First-principles data

When the (112) surface of Ti5SnTe2 (I4/mcm) is calculated with r²SCAN+rVV10, the work function is 3.67 eV.
When the (211) surface plane of cubic MnFe$_2$Co (F$\bar{4}$3m) is calculated with r²SCAN, the surface formation energy is 2.36 J/m^2.
We ran r²SCAN+U on tetragonal Cu$_2$Pd$_2$O$_3$ (I4$_1$/amd) and found that its theoretical density is 6.99 g cm⁻³ and its decomposition energy ΔE$_d$ (compound minus competing phases) is 85 meV atom⁻¹.
When triclinic Mg$_4$HgCd$_2$ZnSb$_{16}$ (P1) is calculated with HSE06, the calculated band-gap energy is 0.81 eV.
When orthorhombic TlPbMn$_2$SeBr$_5$ (Amm2) (wavelength: 193) is calculated with HSE06, the index of refraction at λ = 193 nm (HSE06) is 2.07 and the birefringence at 193 nm from the HSE06 band structure is 0.198.
When Ac3ThBi4 (Cmmm) is calculated with r²SCAN, the atomic volume is 39.0 A^3/atom.
When orthorhombic LaNiSn$_2$ (Cmcm) is calculated with r²SCAN, the net spin moment is 0.00 μ_B/atom.
We ran r²SCAN on MgAl$_2$O$_4$ spinel (Fd$\bar{3}$m) and found that its net spin moment is 0.00 μ_B/atom.
We ran rev-vdW-DF2 on orthorhombic ScAsS$_3$ (Cmc2$_1$) and found that its theoretical density is 3.35 g cm⁻³ and its decomposition energy ΔE$_d$ (compound minus competing phases) is 46 meV atom⁻¹.
We ran r²SCAN+rVV10 on the (110) surface plane of monoclinic Hg$_3$Se$_2$S (C2) and found that its surface formation energy is 0.32 J/m^2.
We ran r²SCAN on the (02$\bar{2}$1) surface plane of rhombohedral LaWN$_3$ and found that its surface formation energy is 1.46 J/m^2.
When hexagonal NaCu$_5$S$_3$ (P6$_3$22) is calculated with r²SCAN+rVV10, the ΔE$_f$ is -0.44 eV atom⁻¹.
When VCrAlGe (F-43m) is calculated with r²SCAN, the theoretical density is 5.71 g cm⁻³, the decomposition energy ΔE$_d$ (compound minus competing phases) is 167 meV atom⁻¹, the energy of cohesion is 4.02 eV atom⁻¹ and the electronic DOS g(E$_F$) is 0.36 per eV per atom.
We ran G0W0 from r²SCAN on Cu3In (I4/mmm) (start: r²SCAN) and found that its τ$_e$ at 2 eV (G₀W₀) is 21.0 fs, its inelastic mean free path of electrons at 2 eV from one-shot GW is 23.2 nm, its G0W0 hole lifetime at 2 eV is 25.2 fs, its G0W0 hole inelastic mean free path at 2 eV is 7.5 nm and its inelastic mean free path of electrons at 5 eV from one-shot GW is 5.3 nm.
When tetragonal CoZn$_2$Sn (P4$_2$/mnm) is calculated with r²SCAN, the ΔE$_f$ is 0.09 eV atom⁻¹.
We ran r²SCAN on Sc3SiSe2 (P-3m1) and found that its calculated band-gap energy is 0.00 eV.